Simulation summary

At the DFT (LDA) level, a perovskite-type SrTiO$_{3}$/SrSnO$_{3}$ superlattice with (110) interfaces (layering 1/1 (cation planes), stress-free, SG P21, pseudocubic frame with a ≤ b, single-domain, 0 K, clamped lattice) (remark: the same calculation in r2SCAN+rVV10 missed its lab check; omits the quantum motion that keeps real SrTiO3 non-polar) shows an average static permittivity ⟨ε$_{s}$⟩ of 27.7, a cross-plane static dielectric constant κ of 31.1, an ε$_{s}$ along a of 29.0, a static κ along the b axis of 27.6 and a static relative permittivity along the c axis of 26.5. At the LDA on r2SCAN+rVV10 geometries level, a polar o-phase (Pca21) HfO$_{2}$ (111) film with 6 layers of metal ions and vacuum on both sides (polar axis c, 1 × (OH⁻ on +P face, H⁺ on −P face) per 45 Å² cell, 2 Al on Hf sites and 1 O vacancy per cell, dopants in the outermost cation plane on the negative side) (remark: the same calculation in r2SCAN+rVV10 missed its lab check; includes a lasting rearrangement of the host; the doped film is only metastable with the dopants in the middle) shows an Al segregation energy ΔE$_{seg}$ (mid-film reference, negative when energetically preferred) of -0.701 eV per Al. According to ωB97M-V/SMD//B3LYP-D4, the second transition state in the aqueous cleavage of the Si-Si bond of SiF3-Si(SiH3)2GeH3 (a cluster model of SiGe) by water (3 further explicit waters, in pure water, associative path; at this point: Si-Si breaks and 2 H transfers) has a Si(central)–Si(leaving) Wiberg index of 0.16, an IAO partial charge of the central Si of 2.07 e and an IAO partial charge of the leaving silicon atom of -0.48 e. At the HSE06-D3(BJ)//r2SCAN+rVV10 level, the reaction In* + F* + H2O(g) → In(OH)* + HF(g) at a top In atom (originally bonded to 6 F) on (01$\bar{1}$2) InF$_{3}$ (1.17 nm² surface cell) (remark: not checked against measurements) shows a ΔE of ligand uptake of 0.06 eV. According to DD-r2SCAN, a Sb substitutional on Y in cubic Y$_{2}$O$_{3}$ (Ia$\bar{3}$, cubic) (at the Y site with 6 O neighbors (average distance 2.28 Å), spin moment 1 μB in the -3 charge state and 0 μB in the -4 charge state) (remark: it has rearranged away from the named sites; one charge is never the lowest (negative U); the same atoms are lower as another defect; such values missed their lab check) has a vertical photoionisation energy for electron release from charge state -4 of 2.05 eV. According to DD-PBE0 on HSE06 geometries, the complex formed by an Al substitutional on Ga and a Mg substitutional on Ga in beta-Ga$_{2}$O$_{3}$ (charge 0, spin 1/2, on the Ga site with 6 O at a mean 2.00 Å and the Ga site with 6 O at a mean 2.00 Å, about C1 symmetry, nucleus: Mg with 6 O at 1.97 to 2.17 Å, part of the defect, 2.17 Å from the atom with the most spin) has a C$_{Q}$(²⁵Mg) of 8.12 MHz and a spin density integrated over the atom's Voronoi cell of -0.004 electrons. According to LDA on r2SCAN+rVV10 geometries, a shorted capacitor of polar (Pca21) Hf0.5Zr0.5O2 (001) between Mo(110) electrodes (8 cation planes thick, ordered alloy, bcc Mo strained to fit the film, single domain, polarization counted from cubic fluorite, with Si in place of all the outermost cations at its top interface, at the top electrode) (remark: the same calculation in r2SCAN+rVV10 missed its lab check; an interface reacted; includes any change in the interface's bonding) has a change in the interfacial barrier E$_{C}$ − E$_{F}$ on ferroelectric switching (P away from minus toward the electrode) of 0.72 eV. According to TASK on r2SCAN geometries, InGaZnO4 (R3m) with Sb on 25% of the Ga sites (3.1×10²¹ cm⁻³) (crystal with Ga and Zn in separate layers, periodic array of neutral dopants, at the undoped r2SCAN lattice, site symmetry m, no spin-orbit coupling) (remark: not checked against measurements; one dopant per cell can't show mixed charge states) has a number of mobile carriers per dopant in the bands of the host of 0.00. At the ωB97X-D3(BJ) level, the activated complex in the gas-phase protolytic reaction between W(NH$_{2}$)$_{3}$F$_{3}$ and NH$_{3}$ that yields W(NH$_{2}$)$_{4}$F$_{2}$ and HF (singlet pathway) shows an absolute frequency of the imaginary mode of 423 cm-1 and a sum of Hirshfeld charges on the atoms of the first reactant of -0.09 e. According to RPBE, the complex formed by a C substitutional and a Ga substitutional in Ge-I (experimental lattice constants, q = -1, C_3v point group) has a mean C–Ge distance over 3 neighbors of the defect C atom in a 64-site cell with one k-point of 2.080 Å. According to hybrid DFT (HSE06), the C interstitial near the Al$_{2}$O$_{3}$/4H-SiC(0001) interface (4.0 Å into the amorphous Al$_{2}$O$_{3}$ from interface 2, the C face, (000$\bar{1}$), of 4H-SiC against Al$_{2}$O$_{3}$, bonded to 1 Al + 2 O at charge +2, bonded to 5 Al at charge -4) (remark: one site in one model; a metastable level; the glass itself may hold the carrier; includes a wider rearrangement of the stack; not converged with the cell's size; its depth differs with its charge; this method missed its lab check; includes rebonding) has a vertical transition level for charge -1 to 0 above the VBM of 4H-SiC of 0.35 eV, a reorganisation energy released in charge state 0 after vertical charge transition from -1 of 2.75 eV and a mass-weighted atomic displacement on charge capture or emission, ΔQ (0/-1) of 24.8 amu^½ Å. According to DFT (r2SCAN), diffusion of the substitutional Nb–Ni-vacancy pair along the Σ3 (111)[1$\bar{1}$0] STGB of CsCl-type NiAl (remark: not checked against measurements; the defect's lowest form includes an antisite, and might come apart) has a point-defect segregation energy from bulk NiAl (negative if exothermic) of -1.47 eV. According to rev-vdW-DF2, gaseous Fe2(iPr-amd)4 (derived from the crystal (space group C2/c, 2 formula units per primitive cell)) has a permanent electric dipole moment (μ) of 0.21 D and a mean distance between bonded iron and nitrogen atoms of 2.080 Å. At the HSE06 on r2SCAN geometries level, a Ga atom (bonded to 4 O at 1.83 to 1.92 Å) (the lower in coupling of 2 such) in amorphous oxide of In and Ga in the atomic ratio 1:1 (defect-free, melt-quenched sample 7) (remark: such values missed their lab check; a learned potential made the glass) shows a NQCC C_Q for Ga-71 of 16.7 MHz. According to DFT (r2SCAN), a Zn atom (with a share of the trapped electrons; neighbours O at 1.97, 1.99 and 2.05 Å; nearest metal Ga at 2.34 Å; 2.59 Å from the defect) at interstitial H (charge -1; as a hydroxyl; nearest metals Zn at 2.5 Å, Zn at 2.6 Å, Zn at 3.0 Å, Ga at 3.0 Å and Zn at 3.2 Å) in amorphous oxide of Ga and Zn in the atomic ratio 1:1 (remark: a learned potential made the glass; metals trap two of the electrons) has an increase in s-electron count within the atomic sphere relative to the same atom without the defect of 0.10. According to DFT (r2SCAN), an O atom (neighbours Ga at 1.83 Å (which has 4 O), Ga at 1.85 Å (5 O), Zn at 1.97 Å (4 O), Ga at 2.31 Å (4 O); 3.03 Å from the defect) at an O vacancy (charge 0; the missing O was bonded to 1 In and 2 Ga; nearest metals Ga at 1.5 Å, Ga at 1.6 Å, In at 2.3 Å, Zn at 2.9 Å and Zn at 2.9 Å) in amorphous InGaZnO_x (In/Ga/Zn molar ratio 1/2/1) (remark: such values missed their lab check; a learned potential made the glass) has a ¹⁷O quadrupole coupling C_Q (eQV_zz/h) of -2.75 MHz and an asymmetry parameter of the nuclear quadrupole interaction of 0.37. At the HSE06 (partly with r2SCAN force constants) + T-matrix and Boltzmann transport level, an Y substitutional on B in cubic BAs (F$\bar{4}$3m, cubic) (off-centre Y configuration, q = +2, n$_{def}$ = 1 × 10^20 cm^-3, phonon–electron scattering omitted) (remark: the same calculation in r2SCAN missed its lab check on dopants that give free carriers; rough, as its electronic state depends on the k-points; the force constants are rough) shows a lattice thermal conductivity at 300 K with defect scattering from the mass difference only of 199 W m⁻¹ K⁻¹ and a phonon thermal conductivity at 300 K with defect-induced force-constant changes but no mass difference of 92.1 W m⁻¹ K⁻¹. According to HSE06 on r2SCAN geometries, an extra Mo atom in amorphous TeO2 (charge +6, Fermi level at mid-gap, mean over cells' lowest sites) (remark: not checked against measurements; a learned potential made the glass) has a solution energy (atomic Mo reference) of -5.88 eV. At the LAK on r2SCAN geometries level, an O atom (bonded to 4 In; 2.64 Å from the defect) at an O vacancy holding one H (charge +1; as H on metal; the missing O was bonded to 4 In; nearest metals In at 2.0 Å, In at 2.2 Å, In at 2.4 Å, In at 2.6 Å and In at 3.3 Å) in amorphous oxide of In and Ga in the atomic ratio 3:1 (remark: such values missed their lab check; a learned potential made the glass) shows a ¹⁷O quadrupole coupling C_Q (eQV_zz/h) of 1.22 MHz. According to HSE06 on r2SCAN geometries, Te-doped AlP (F-43m, 6.25% of P sites substituted, 1.5×10²¹ cm⁻³) (periodically repeated neutral dopants, lattice constants fixed at the undoped r2SCAN values, no SOC) (remark: this method missed its lab check) has an E$_{F}$ − E$_{VBM}$ of 2.692 eV, an electron conductivity effective mass of 0.417 m0 and a bare plasma frequency ω$_{p}$ of 2.24 eV. According to r2SCAN ΔSCF, the complex formed by a Ga substitutional on Al and a La substitutional on Al in α-Al$_{2}$O$_{3}$ (charge -2, atom: Al with 6 O at 1.86 to 1.96 Å, 2.9 Å from the defect) (remark: such values missed their lab check, which had only other elements) has an E$_{B}$(Al 2p) − E$_{B}$(Al 2p, perfect crystal) of -1.11 eV, an Al 2p BE shift due to initial-state effects, relative to the perfect lattice of -1.05 eV and a final-state contribution to the Al 2p core-level shift relative to the perfect crystal of -0.06 eV. At the ωB97X-D3(BJ) level, the product complex of the gas-phase ligand exchange Ru(acac)2(CO)2 + SiH(CH3)3 → RuH(acac)(CO)2 + Si(CH3)3(OC(CH3)(CHC(CH3)(O))) (singlet; acac: acetylacetonate) shows a Si–O distance (bond formed in the reaction) of 1.73 Å and a Mayer bond order of the Si–O bond formed in the reaction of 0.80. At the r2SCAN on HSE06 geometries level, Cl on C's site next to Si on C's site in 4H-SiC (P63mc) (4H polytype, charge +2, spin 1/2, on the hexagonal site of C and the quasi-cubic site of C, about Cs symmetry, nucleus: Cl with 4 Si at 2.23 to 2.54 Å, part of the defect, 2.54 Å from the atom with the most spin) shows a quadrupolar coupling constant C$_{Q}$ of chlorine-35 of 9.52 MHz and a spin density integrated over the atom's Voronoi cell of 0.019 electrons. At the r2SCAN+rVV10//rev-vdW-DF2 level, the elementary step CH$_{3}$CH$_{2}$I(ad) → CH$_{3}$CHI(ad) + H(ad) on acac-modified Ir(111) (ligand density 3.1 nm⁻²) (1.61 nm² cell, acac: acetylacetonate) (remark: the same calculation in rev-vdW-DF2 missed its lab check on clean surfaces' barriers; the layer has a lower arrangement that the search missed; the layer rearranges into a higher form than its reference, and a lower one may exist; the search may have missed a lower arrangement of the layer) shows an intrinsic activation energy of the surface step, from the adsorbed reactant of 1.84 eV and a transition-state level on the energy profile, with the gas-phase reactant as zero of 1.42 eV.